B at the coincidence interface of Rh(111) with N-terminated TiN(111), one solute atom per 1.00 nm², matched at 16:13 surface cells, rotated by 13.9°, TiN strained by -0.4% and -0.4% by r²SCAN (remark: this method missed its lab check; an idealized interface, with no sites tried inside the TiN; the host has moments that may be an artifact) -> Rice-Wang change in the work of separation per solute atom (negative if embrittling) (solute on the TiN fracture surface) -1.43 eV, change in the work of separation per area (solute on the TiN fracture surface) -0.23 J/m²
B substituting for Si at the coincidence interface of tetragonal WSi2(110) with N-terminated TiN(111), one solute atom per 0.71 nm², matched at 4:9 surface cells, rotated by 0.2°, TiN strained by 1.2% and 0.4% by GGA-PBEsol (remark: the same calculation in r2SCAN missed its lab check; an idealized interface, with no sites tried inside the TiN) -> Rice-Wang change in the work of separation per solute atom (negative if embrittling) (solute on the WSi2 fracture surface) 0.34 eV
Zn impurity at the bcc-Mo Σ11(332)[1-10] STGB, one segregated atom for every 0.93 nm² of boundary by GGA-PBEsol (remark: only its sign in r2SCAN was checked against measurements) -> Rice-Wang change in the work of separation per solute atom (negative if embrittling) (solute at its most stable site on either fracture surface) -0.94 eV
Cl at the coincidence interface of Cu(111) with Ta-terminated WC-type TaN(0001), one solute atom per 0.66 nm², matched at 4:3 surface cells, rotated by 30°, TaN strained by -0.6% and -0.6% by RPBE (remark: the same calculation in r2SCAN missed its lab check; an idealized interface, with no sites tried inside the TaN; the conductor would break within itself first) -> Rice-Wang change in the work of separation per solute atom (negative if embrittling) (solute on the Cu fracture surface) -2.89 eV
Al at the (11-23)[1-100] symmetric tilt grain boundary in hcp Ru, one solute atom per 0.83 nm² by r²SCAN (remark: only its sign was checked against measurements; the host has moments that may be an artifact) -> Rice-Wang change in the work of separation per solute atom (negative if embrittling) (solute at its most stable site on either fracture surface) -0.62 eV, change in the work of separation per area (solute at its most stable site on either fracture surface) -0.12 J/m²
C-doped Σ13 (320)[001] symmetric tilt grain boundary in fcc Cu, one segregated atom for every 0.69 nm² of boundary by RPBE (remark: only its sign in r2SCAN was checked against measurements) -> Rice-Wang change in the work of separation per solute atom (negative if embrittling) (solute at its most stable site on either fracture surface) -0.01 eV
B atom at the coherent Ir/Ru interface with Ir(111) ∥ Ru(0001), interfacial solute density of one atom per 0.77 nm², 1:1 surface cells in coincidence at 0°, ruthenium layer strained by 0.5% and 0.5% by r²SCAN (remark: this method missed its lab check; an idealized interface, with no sites tried inside the Ru; the conductor would break within itself first) -> Rice-Wang change in the work of separation per solute atom (negative if embrittling) (solute on the Ir fracture surface) -1.11 eV, change in the work of separation per area (solute on the Ir fracture surface) -0.23 J/m²
Ti at the Rh Σ11 (113) symmetric tilt GB with [1-10] tilt axis (fcc), one segregated atom for every 0.84 nm² of boundary by GGA-PBEsol (remark: only its sign in r2SCAN was checked against measurements) -> Rice-Wang change in the work of separation per solute atom (negative if embrittling) (solute at its most stable site on either fracture surface) -0.06 eV
O at the coincidence interface of Cu(111) with O-terminated α-quartz SiO2(0001), 0.66 nm² of interface per solute atom, surface cell ratio 4:1, relative rotation 0°, residual SiO2 strain 2.8% / 2.8% by r²SCAN (remark: this method missed its lab check; an idealized interface, with no sites tried inside the SiO2; the conductor would break within itself first; the bare oxygen-rich face may have a lower form) -> Rice-Wang change in the work of separation per solute atom (negative if embrittling) (solute on the Cu fracture surface) -1.25 eV, change in the work of separation per area (solute on the Cu fracture surface) -0.30 J/m²
Ta at the coincidence interface of Ru(0001) with Ti-terminated TiN(111), one solute atom per 1.01 nm², matched at 16:13 surface cells, rotated by 13.9°, TiN strained by 0.3% and 0.3% by GGA-PBEsol (remark: the same calculation in r2SCAN missed its lab check; an idealized interface, with no sites tried inside the TiN; the conductor would break within itself first) -> Rice-Wang change in the work of separation per solute atom (negative if embrittling) (solute on the Ru fracture surface) -0.29 eV
Mn substituting on the Cu site at the (211) twin interface in the θ phase CuAl2, one segregated atom for every 0.74 nm² of boundary by r²SCAN (remark: not checked against measurements) -> Rice-Wang change in the work of separation per solute atom (negative if embrittling) (solute at its most stable site on either fracture surface) 0.02 eV, change in the work of separation per area (solute at its most stable site on either fracture surface) 0.00 J/m², free-surface segregation energy from a substitutional site in bulk CuAl2 (negative if bound) (solute at its most stable site on either fracture surface) -0.22 eV
S substitutional for W at the C11b WSi2 (211) twin boundary, one segregated atom for every 0.85 nm² of boundary by r²SCAN (remark: not checked against measurements) -> Rice-Wang change in the work of separation per solute atom (negative if embrittling) (solute at its most stable site on either fracture surface) -3.33 eV, change in the work of separation per area (solute at its most stable site on either fracture surface) -0.62 J/m², free-surface segregation energy from a substitutional site in bulk WSi2 (negative if bound) (solute at its most stable site on either fracture surface) -5.69 eV